{"compound": "monoclinic AcPdScTe3", "space_group": "P21/m", "method": "r2SCAN+rVV10", "number of electrons in occupied 4d states per Pd atom": 9.4, "centroid of the occupied Pd 4d PDOS (E_F = 0) [eV]": -2.54, "number of electrons in occupied 3d states per Sc atom": 1.8, "centroid of the occupied Sc 3d PDOS (E_F = 0) [eV]": -2.79, "number of electrons in occupied 6d states per Ac atom": 2.1, "number of electrons in occupied 5f states per Ac atom": 0.5}
{"compound": "monoclinic Pt2SnGe2", "space_group": "C2/m", "method": "DFT-r2SCAN", "number of electrons in occupied 5d states per Pt atom": 9.0, "centroid of the occupied Pt 5d PDOS (E_F = 0) [eV]": -4.11, "number of electrons in occupied 5s states per Sn atom": 1.6, "centroid of the occupied Sn 5s PDOS (E_F = 0) [eV]": -7.49, "number of electrons in occupied 5p states per Sn atom": 2.5, "centroid of the occupied Sn 5p PDOS (E_F = 0) [eV]": -3.57}
{"compound": "Ca2CoRhO6", "space_group": "P-1", "method": "r2SCAN+U", "number of electrons in occupied 3d states per Co atom": 6.8, "centroid of the occupied Co 3d PDOS (E_F = 0) [eV]": -5.17, "number of electrons in occupied 4d states per Rh atom": 6.7, "centroid of the occupied Rh 4d PDOS (E_F = 0) [eV]": -4.45, "number of electrons in occupied 2p states per O atom": 5.1, "centroid of the occupied O 2p PDOS (E_F = 0) [eV]": -3.14}
{"compound": "Na2NpN3", "space_group": "C2/m", "method": "DFT-r2SCAN", "number of electrons in occupied 6d states per Np atom": 2.1, "Np 6d-band center vs. VBM (occupied states) [eV]": -3.27, "number of electrons in occupied 5f states per Np atom": 3.8, "Np 5f-band center vs. VBM (occupied states) [eV]": -1.69, "number of electrons in occupied 2p states per N atom": 3.8, "N 2p-band center vs. VBM (occupied states) [eV]": -2.22}